Within r2SCAN, KTcO(AsO4) (P-1, triclinic) is found to have a ΔHf of -1.66 eV/atom.
Be2(BO3)(NO3) (P1) was studied in r2SCAN, where its magnetic moment per atom equals 0.00 μ_B/atom.
Within AFQMC on cohesion (with the RPA's size correction), Be2PN3 (Cmc21, orthorhombic) is found to have an AFQMC atomization energy per atom of 5.37 eV/atom and a ratio of the correlation contribution to the total cohesive energy of 37 %.
Within r2SCAN, Y4B3 (Cmcm) is found to have a density ρ of 4.50 g/cc, an E_hull (compound itself excluded from the hull) of 63 meV/atom, a cohesive energy per atom of 5.35 eV/atom and a DOS at the Fermi level of 0.72 per eV per atom.
Nb2Fe3Zn (P63/mmc, hexagonal) (double counting: fixed, bands: r2scan, kelvin: 600) was studied in r²SCAN+DMFT at 600 K with a fixed double counting, paramagnetic, where its DMFT bandgap Eg in the PM phase equals 0.0 eV, its largest dynamically screened local magnetic moment along a single axis in the paramagnetic phase (DMFT) equals 1.00 μB and its largest unscreened (instantaneous) local moment along one axis within DMFT equals 1.99 μB.
Within HSE06, orthorhombic perovskite GdRuO3 (remark: the magnetic order is undecided) is found to have a maximum local magnetic moment of 6.86 μB, a magnetization of 0.00 T and a FM stabilisation energy against the most favourable competing order of -18 meV per magnetic atom.
Within r2SCAN, Ca2MnGeO6 (P21/c, monoclinic) is found to have a ΔHf of -2.55 eV/atom.
Cu3GeO5 (P-1, triclinic) was studied in r2SCAN, where its cell volume per atom equals 10.2 Å³/atom.
Within r²SCAN+rVV10, CrMnAsF (P42/nmc, tetragonal) is found to have a density ρ of 5.56 g/cc, an E_hull (compound itself excluded from the hull) of 86 meV/atom, a cohesive energy per atom of 4.02 eV/atom and a DOS at the Fermi level of 0.07 per eV per atom.
Within r²SCAN+rVV10, SnSb2Se3S (Pmc21, orthorhombic) is found to have a ΔHf of -0.34 eV/atom.
Mn2SiO4 (I-42d, tetragonal) was studied in r2SCAN, where its K0 equals 121 GPa. As measured, Mn2SiO4 (olivine, Pnma) has a bulk modulus of 127.88 GPa (single crystal, 298 K, isothermal, Hill average of single-crystal constants, resonance).
Mo9Ge (P4/m, tetragonal) was studied in r2SCAN, where its density ρ equals 9.60 g/cc, its E_hull (compound itself excluded from the hull) equals 312 meV/atom, its cohesive energy per atom equals 5.21 eV/atom and its DOS at the Fermi level equals 0.59 per eV per atom.
V3(PO4)2 (Cmce, orthorhombic) was studied in r²SCAN+U, where its computed minimum direct band gap equals 2.96 eV.
FeCoAl3 (P4mm) was studied in r2SCAN, where its cell volume per atom equals 12.1 Å³/atom.
Mn2MoO5 (I41/amd, tetragonal) was studied in r2SCAN, where its ΔHf equals -2.00 eV/atom.
Mg3TaO5 (P1, triclinic) was studied in r2SCAN, where its magnetic moment per atom equals 0.00 μ_B/atom.
Fe2ZrS7 (Pmn21, orthorhombic) was studied in r²SCAN+rVV10, where its cell volume per atom equals 18.6 Å³/atom.
Within r2SCAN, MgReN3 (Aem2, orthorhombic) is found to have a cell volume per atom of 17.6 Å³/atom.
Within r2SCAN, Nb6NiCu (Pm-3) is found to have a cell volume per atom of 16.4 Å³/atom.
Within r²SCAN+rVV10, Ge3S5 (P21/c) is found to have a ΔHf of -0.38 eV/atom.
Within r2SCAN, Sr2Mo2O5 (C2/m) is found to have a cell volume per atom of 13.5 Å³/atom.
Within r2SCAN, Cu4ZnO3 (C2, monoclinic) is found to have a computed minimum direct band gap of 0.89 eV.
InGaS3 (Pnnm, orthorhombic) was studied in G0W0 with the Wannier-Mott model (from r²SCAN) (remark: with the binding by the Wannier-Mott model), where its lowest direct exciton energy (G0W0+BSE) equals 3.06 eV.
PdTe7O15 (P1, triclinic) was studied in HSE06+D3, where its computed Eg equals 3.08 eV.